Calculated properties

According to r²SCAN+rVV10, the reaction O-H* + SiHCl3 → O-SiCl3* + H2 (first ligand exchange) on (101) face of α-cristobalite (SiO2) bearing 4.9 single silanols (≡Si–OH) per square nanometre (1.63 nm² supercell) has a H-H distance at the transition state (a bond that the reaction forms) of 1.14 Å, a Si-O distance at the transition state (a bond that the reaction forms) of 1.77 Å, a O-H distance at the transition state (a bond that the reaction breaks) of 1.15 Å, a Si-H distance at the transition state (a bond that the reaction breaks) of 1.63 Å and a lower bound on the transition state's imaginary frequency of 1270 cm-1.
At the ωB97M-V//ωB97X-D3(BJ) level, gaseous PCl4 (name: phosphorus tetrachloride) shows a change in the cation's energy on relaxing from the neutral's geometry of -1.98 eV and a change in the anion's energy on relaxing from the neutral's geometry of -1.27 eV.
At the r²SCAN-D4//PBE0-D3(BJ) level, the gas-phase reaction CH2NH → CH2N + H shows a reaction enthalpy at 298 K of 346.7 kJ/mol.
According to r²SCAN, the Σ11 (113)[1-10] symmetric tilt grain boundary in fcc Cu (tension normal to the boundary at 0 K, lateral lattice fixed, 22-site bicrystal, minimum width 2.5 Å, boundary spacing 12 Å, 450 eV cutoff) (remark: not checked against measurements; usually a few % past an instability) has an ideal tensile strength (the highest normal stress) of 22.3 GPa.
At the r²SCAN molecular dynamics level, one impact of a neutral 25 eV He atom on bare W(100) (incident along the normal, on a line that passes 1.46 Å from W at the top and 1.59 Å from W at the top, slab at 0 K) (remark: one trajectory, not a mean) shows a greatest depth of the He (below the host's highest atom, negative above it) of 3.88 Å, a closest approach of the projectile to any W atom of 1.07 Å and a greatest recoil energy of any of the slab's W atoms of 1.52 eV.
According to PBEsol ΔSCF on r²SCAN+rVV10 geometries, a surface Al atom (bonded to 3 N, and to Cl of the adsorbate; level with the adsorbate-free surface's top heavy atom) beside reacted AlMe2Cl (split into CH3AlCl (on Al and N) and CH3 (on Al)) on AlN(10-10) (clean surface) (adsorbed at a surface density of 1.08 × 10¹⁴ per cm²) (remark: its lab check passed, but had no case like this; other products may be lower) has a core-level Al 2p3/2 binding-energy shift (relative to the substrate's own line) of 0.61 eV.
According to LAK + Boltzmann transport with a constant relaxation time, orthorhombic NiSiTi (r²SCAN meta-GGA geometry, axes labelled c, a, b from longest to shortest) (remark: the same calculation in r2SCAN missed its lab check on Hall coefficients for a constant mean free path) has an ordinary weak-field Hall coefficient at 295 K (negative if electron-like) (field along a) of -159 ×10⁻¹⁰ m³/C, an ordinary weak-field Hall coefficient at 295 K (negative if electron-like) (field along b) of 43.0 ×10⁻¹⁰ m³/C, an ordinary weak-field Hall coefficient at 295 K (negative if electron-like) (field along c) of 0.847 ×10⁻¹⁰ m³/C and an ordinary weak-field Hall coefficient at 295 K (negative if electron-like) (averaged over directions) of -38.5 ×10⁻¹⁰ m³/C.
At the ωB97X-D3(BJ) level, gaseous P(CF3)2⁻ (singlet, anion of: bis(trifluoromethyl)phosphorus) shows a P-C distance (center to ligand) of 1.860 Å and a C-P-C angle of 96 degrees.
At the harmonic transition-state theory on optB88-vdW//rev-vdW-DF2 level, the CH3C(C)CH* fragmentation step giving CH3CC* + CH* on an Al3Sc(111) slab with an Al/Sc mixed termination (remark: the same calculation in rev-vdW-DF2 missed its lab check on barriers) shows a log10 of the forward rate constant in s⁻¹ (200 °C) of 0.7, a log10 of the forward rate constant in s⁻¹ (300 °C) of 2.9, a log10 of the forward rate constant in s⁻¹ (400 °C) of 4.5 and a log10 of the backward rate constant in s⁻¹ (300 °C, per site at unit coverages) of 7.3.
At the rev-vdW-DF2 on r²SCAN+rVV10 geometries level, one Li atom on a free-standing pristine MoTe2 monolayer with the trigonal prismatic 1H structure (remark: not checked against measurements) shows a barrier to pass through the sheet from where it lands of 1.48 eV.
At the optB88-vdW//rev-vdW-DF2 level, the reaction Ir(CH2CHCH2)(CO)3(g) → Ir(s) + 13/4 C(s) + 3/2 CO2(g) + 5/4 CH4(g) (remark: this method missed its lab check, putting depositions too far uphill) shows an electronic reaction energy of -3.45 eV, a reaction free energy with each gas at 1 bar (200 °C) of -4.14 eV, a reaction free energy with each gas at 1 bar (300 °C) of -4.28 eV and a reaction free energy with each gas at 1 bar (400 °C) of -4.41 eV.
At the binary-encounter-Bethe (BEB) theory on Hartree-Fock orbitals with an ωB97M-V threshold level, gaseous Hf(NMe2)2(OH) (name: bis(dimethylamido)(hydroxo)hafnium) (remark: not checked against measurements; Hartree-Fock's electronic state may differ from DFT's) shows an electron-impact ionization rate coefficient (Maxwellian electrons, kT = 2 eV) of 1.9e-15 m³/s, an electron-impact ionization rate coefficient (Maxwellian electrons, kT = 3 eV) of 8.4e-15 m³/s, an electron-impact ionization rate coefficient (Maxwellian electrons, kT = 5 eV) of 3.8e-14 m³/s and an electron-impact ionization rate coefficient (Maxwellian electrons, kT = 10 eV) of 1.6e-13 m³/s.